formula	symmetry	case	functional	remark	result
orthorhombic gallium aluminum nitride GaAl6N7	Imm2	carbon at the nitrogen position (site 1 of 4), doped with 14.3% carbon	optPBE-vdW	doubtful	M_tot per cell 0.247 Bohr magnetons; maximum spin magnetic moment on a single atom 0.064 Bohr magnetons
cadmium oxide CdO	-	thin film exposing the (110) face, ~11 Å thick	r2SCAN	-	IP 4.9 eV
rhombohedral intermetallic Ta6Zn7(10-11) surface	R-3m	4.3 Å slab	PBEsol	-	density of states within about 0.2 eV of the Fermi energy 0.786 states/eV per atom
trigonal calcium lead iodide Ca2PbI6	P-31m	neutral vacancy on the iodine sublattice, 27-atom simulation cell	r2SCAN+D3(BJ)	-	calculated maximum gap around the Fermi energy 1.876 eV; calculated occupied-unoccupied gap 1.112 eV
trigonal Sr3VSi2O8	P-3m1	neutral vacancy on the strontium sublattice (23-fold site), 42-atom simulation cell, with respect to the elemental phases	PBEsol	doubtful: the cell's symmetry or starting geometry may have kept it from a lower structure	E_f 2.3 eV
monoclinic tantalum niobium carbide Ta3NbC(110) surface	C2/m	6.3 Å slab	r2SCAN+SOC	doubtful: it includes the strain energy of another functional's geometry	surface energy γ 3.3 J m-2
tetragonal potassium vanadium oxide K3VO8	I-42m	titanium at the vanadium position, 1 out of 4	r2SCAN	-	M_tot per cell 1 Bohr magnetons; maximum spin magnetic moment on a single atom 0.118 Bohr magnetons
hexagonal intermetallic Ca2CuAl3(10-10) surface	P63/mmc	4.8 Å slab	PBEsol	-	surface energy γ 0.9 J m-2
tetragonal lutetium molybdenum oxide Lu2MoO6(101) surface	I-42m	15.4 Å slab	r2SCAN+rVV10	-	electron affinity (EA) 3.2 eV
MgAl2O4 spinel	Fd-3m	-	DD-RSH-CAM	-	calculated maximum gap around the Fermi energy 9.470 eV; calculated occupied-unoccupied gap 9.470 eV
rhombohedral Rb2FeSe2O6	R-3m	indium at the iron position, 1 out of 4	BEEF-vdW	-	M_tot per cell 11 Bohr magnetons; maximum spin magnetic moment on a single atom 3.394 Bohr magnetons
Mg2CuAs2O8	P-1	-	r2SCAN	-	maximum spin magnetic moment on a single atom 0.700 Bohr magnetons
tetragonal intermetallic La5Cu4Zn(101) surface	P4/mmm	7.1 Å slab	PBEsol	-	surface energy γ 1.1 J m-2
Sr3AgIn	-	(001) film, about 11 Å thick ({110} on the underlying tetragonal axes), with Ga for the outermost In	vdW-DF-C09	-	electron work function 1.9 eV
tetragonal intermetallic MnFeCoNi(100) surface	I-4m2	6.9 Å slab	HSE06	doubtful: it includes the strain energy of another functional's geometry	surface energy γ 1.1 J m-2
ZnSiSb2	I-42d	-	PBEsol	-	C13 42.29 GPa; C33 85.33 GPa; C44 41.52 GPa; ν_VRH 0.262; polycrystalline P-wave velocity 4.388 km s⁻¹; S-wave velocity of the polycrystalline material 2.492 km s⁻¹
hexagonal strontium iron nitride Sr3FeN3	P63/m	bismuth at the strontium position, 1 out of 12	HSE06	doubtful: it includes the strain energy of another functional's geometry	energy of substitution 2.3 eV
fluorite-type PtSn2	-	-	rev-vdW-DF2	-	density of states within about 0.4 eV of the Fermi energy 0.374 states/eV per atom
orthorhombic intermetallic Au2Ag	Fddd	cadmium at the silver position, 1 out of 8	PBEsol	-	energy of substitution -0.4 eV
YAlSi	P31m	neutral B interstitial, 27-atom cell	LDA	-	density of states within about 0.4 eV of the Fermi energy 0.399 states/eV per atom
Mn3Sn2	-	(10-11) film, about 9 Å thick, with Pb for the outermost Sn	HSE06	doubtful: the result may owe much to the strain of another method's geometry	total magnetic moment per atom 2.1 μ_B/atom
rhombohedral Ir4Sb4SeS3	R3	-	PBEsol	-	CBM effective mass 0.69 m_e
NaIBr2	P63/mmc	(11-20) surface, 9.2 Å film	r2SCAN	-	calculated min. direct gap 1.662 eV
Sr6AsP2At3	C2/m	-	BEEF-vdW	-	mean atomic volume 38 Å³/atom